When the reaction O-H* + SiMe(NMe2)3 → O-SiMe(NMe2)2* + HNMe2 (SiMe(NMe2)3 = tris(dimethylamino)(methyl)silane) on methyl-functionalized amorphous SiO2 (model of SiOCH) with 2.8 Si-CH3/nm² and 1.4 OH/nm² (1.45 nm² cell) is calculated with r2SCAN+rVV10 (remark: one patch of a glass that a learned potential made; the slab may have a lower form), the Bader charge on the reacting O atom in the transition state is -1.60 e, the Bader charge on the reacting H atom in the transition state is 0.48 e, the Bader charge on the reacting Si atom in the transition state is 3.11 e and the Bader charge on the reacting N atom in the transition state is -1.34 e.

We ran r2SCAN+rVV10 on the reaction triazole → C2H2N3* + H* (by N-H scission; triazole = 1,2,4-triazole) on amorphous HfO2 with 6.7 OH/nm² (1.19 nm² cell) (remark: one patch of a glass that a learned potential made) and found that its Bader charge on the reacting O atom in the transition state is -1.34 e, its Bader charge on the reacting Hf atom in the transition state is 2.70 e and its Bader charge on the reacting H atom in the transition state is 0.59 e.

We ran r2SCAN+rVV10 on the reaction MoOF4 → MoF4* + O* at a full inhibitor layer of aniline (bound by aniline → C6H6N* + ½ H2; 2.6 per nm²) on clean molybdenum (110) surface (1.54 nm² cell) (remark: an unconfirmed saddle) and found that its Bader charge on the reacting O atom in the transition state is -1.17 e.

We ran r2SCAN+rVV10 on the reaction Ru(tmm)(CO)3 → Ru(tmm)(CO)2* + CO (Ru(tmm)(CO)3 = tricarbonyl(trimethylenemethane)ruthenium) at a full inhibitor layer of (dimethylamino)trimethylsilane (bound by SiMe3(NMe2) + H* → SiC3H9* + C2H7N; 3.4 per nm²), less one molecule per cell, on amorphous TiO2 with 4.1 OH/nm² (1.46 nm² cell) (remark: one patch of a glass that a learned potential made) and found that its Bader charge on the reacting O atom in the transition state is -1.18 e, its Bader charge on the reacting Ru atom in the transition state is 0.88 e and its Bader charge on the reacting C atom in the transition state is 1.08 e.